Formula & Space group & Method & ΔE$_f$ [eV/atom] \\
\hline
cubic CCl$_3$Gd$_3$ & I4$_1$32 & r2SCAN & -1.79 \\
orthorhombic Cr$_2$FeIr & Pmmm & r2SCAN & -0.01 \\
K2Nd(NO3)5·2H2O & Fdd2 & r2SCAN & -1.06 \\
rhombohedral AlMg$_3$Pd$_4$Y$_{16}$ & R3m & r2SCAN & -0.40 \\
cubic FeIrTaTi & F-43m & r2SCAN & -0.49 \\
monoclinic C$_{12}$H$_{12}$MnN$_{10}$O$_2$ & P2$_1$/c & r2SCAN+rVV10 & -0.13 \\
tetragonal Fe$_4$Rh & I4/mmm & r2SCAN & -0.14 \\
cubic Cs₂KAlCl₆ & Fm3̄m & r2SCAN+rVV10 & -2.21 \\
tetragonal AuBaPPd$_2$ & P4/nmm & r2SCAN & -0.76 \\
cubic Ba$_4$Ga$_6$O$_{12}$S & I-43m & r2SCAN & -2.41 \\
CsKSiSe3 & C2/m & r2SCAN+rVV10 & -1.16 \\
SrFePuO6 & P-31c & r2SCAN+U & -2.37 \\
triclinic Br$_8$ClNb$_2$ & P-1 & r2SCAN+rVV10 & -1.02 \\
TlCu2ZrF8 & C2/m & r2SCAN & -2.61 \\
monoclinic CoIr$_3$ & C2/m & r2SCAN & 0.00 \\
monoclinic As$_2$MnS$_4$ & C2/m & r2SCAN+rVV10 & -0.41 \\
monoclinic FeUCl₆ & C2/m & r2SCAN+U+rVV10 & -1.73 \\
monoclinic Cr$_4$Cs$_2$O$_{13}$ & P2$_1$/c & r2SCAN & -1.89 \\
trigonal Br$_6$RbScY & P-31c & r2SCAN+rVV10 & -1.95 \\
orthorhombic C$_4$H$_8$Br$_4$O$_2$Sn & Pbcn & r2SCAN+rVV10 & -0.47 \\
tetragonal Ge$_2$HfSb$_2$Ti & P4mm & r2SCAN & -0.48 \\
monoclinic Ba$_3$I$_8$K$_2$ & C2/m & r2SCAN+rVV10 & -1.87 \\
rhombohedral MnSnTe$_2$ & R-3m & r2SCAN+rVV10 & -0.37 \\
tetragonal AgLa$_3$Y$_4$ & P4/mmm & r2SCAN & -0.06 \\
trigonal Ba$_3$MgO$_9$Rh$_2$ & P-3m1 & r2SCAN & -2.08 \\
CsRb2CuO2 & Pnnm & r2SCAN+rVV10 & -1.17 \\
trigonal InLi$_2$Sr$_3$ & P-3m1 & r2SCAN & -0.21 \\
monoclinic Ag$_4$Ga$_2$Sr$_3$ & C2/m & r2SCAN & -0.33 \\
Y6RuSe5 & C2/m & r2SCAN & -1.77 \\
orthorhombic CoPtRuV & Pmmm & r2SCAN & -0.31 \\
inverse perovskite Er$_3$InN & - & r2SCAN & -1.21 \\
Hf4InGeN2 & P-6m2 & r2SCAN & -1.16 \\